DFT results

We ran rSCAN on ordered Pd₄Te₀.₅S₀.₅ [P-4] and found that its D(E) averaged from about 0.4 eV below to about 0.4 eV above E_F is 0.516 states/eV per atom.
When Ta substituting for Sc (next to 8 Sc and 4 Y) in Y2Sc3 [I4/mmm] (1 in 15) is calculated with hybrid DFT (HSE06), the D(E) averaged from about 0.4 eV below to about 0.4 eV above E_F is 1.243 states/eV per atom.
When a Zn substitutional on Fe (ZnFe) (site 4 of 5) in Fe₅Co₃B₄ [Cm] (1 out of 15) is calculated with MS1, the D(E) averaged from about 0.4 eV below to about 0.4 eV above E_F is 0.479 states/eV per atom, the degree of spin polarisation around E_F is -38.58 %, the net μ_spin per cell is 42.62 Bohr magnetons and the maximum local spin moment is 2.568 Bohr magnetons.
We ran hybrid DFT (HSE06) on Nb2V3Fe [P63/mmc] and found that its D(E) averaged from about 0.4 eV below to about 0.4 eV above E_F is 0.640 states/eV per atom.
We ran SOGGA on Nb₄ZnSi [P4/mcc] and found that its D(E) averaged from about 0.4 eV below to about 0.4 eV above E_F is 0.719 states/eV per atom.
When a neutral Ni-on-Zr antisite (NiZr) in ZrNi₅As [P4/mmm] (periodic cell with 28 atoms) is calculated with DFT (r2SCAN), the D(E) averaged from about 0.4 eV below to about 0.4 eV above E_F is 0.509 states/eV per atom, the degree of spin polarisation around E_F is -18.94 %, the net μ_spin per cell is 1.103 Bohr magnetons and the maximum local spin moment is 0.843 Bohr magnetons.
When a vanadium substitutional on Sc (next to 2 C and 1 N) in Sc₄CNSe₂ [P2/m] (1 out of 16) is calculated with HISS, the D(E) averaged from about 0.4 eV below to about 0.4 eV above E_F is 0.201 states/eV per atom, the degree of spin polarisation around E_F is -10.20 %, the net μ_spin per cell is 2.241 Bohr magnetons and the maximum local spin moment is 2.333 Bohr magnetons.
When BaCaSb [P4/nmm] is calculated with hybrid DFT (HSE06), the D(E) averaged from about 0.4 eV below to about 0.4 eV above E_F is 1.053 states/eV per atom.